Calculated properties

compound & space group & measured & theory & formation energy [eV/atom] \\
\hline
Nd2Zr2O7 & Fd-3m & formation enthalpy = -967.24 kcal/mol, or -3.8131 eV/atom (298 K) & revTPSS & -3.5 \\